Formula & Symmetry & Functional & Result \\
\hline
hexagonal Sn2Al3PtY3 & P-62m, hexagonal & HSE12s & mean density of states in a window of roughly ±0.2 eV centred on E_F 0.412 states/eV per atom \\
monoclinic AuPS2 & Pm, monoclinic & r²SCAN+D3(BJ) & E_f -0.2 eV/atom \\